Calculated properties

DFT-r2SCAN run on Ca2GaGe3 (Cm) finished: mean Bader effective charge QB of Ca = 1.35 e, mean Bader effective charge QB of Ga = -0.29 e, mean Bader effective charge QB of Ge = -0.80 e
DFT-r2SCAN run on Ca2Pt2Sn3 (C2/m) finished: mean Bader effective charge QB of Ca = 1.40 e, mean Bader effective charge QB of Pt = -1.50 e, mean Bader effective charge QB of Sn = 0.07 e